Formula, System, Method, Remark, Result
gaseous TaO(NH2)3, name: triamidooxotantalum, binary-encounter-Bethe (BEB) theory on G0W0 levels//ωB97X-D3(BJ), not checked against measurements, total electron-impact ionization cross section at 10 eV 0.0966 Å²; total electron-impact ionization cross section at 12 eV 0.811 Å²; total electron-impact ionization cross section at 15 eV 2.60 Å²; total electron-impact ionization cross section at 20 eV 5.85 Å²; total electron-impact ionization cross section at 30 eV 10.3 Å²; total electron-impact ionization cross section at 50 eV 14.1 Å²
gaseous AlF3(OMe2), name: (dimethyl ether)trifluoroaluminium, binary-encounter-Bethe (BEB) theory on G0W0 levels//ωB97X-D3(BJ), not checked against measurements, "electron-impact ionization rate coefficient (Maxwellian electrons, kT = 2 eV) 5.2e-17 m³/s; electron-impact ionization rate coefficient (Maxwellian electrons, kT = 3 eV) 8e-16 m³/s; electron-impact ionization rate coefficient (Maxwellian electrons, kT = 5 eV) 8.3e-15 m³/s; electron-impact ionization rate coefficient (Maxwellian electrons, kT = 10 eV) 6.1e-14 m³/s"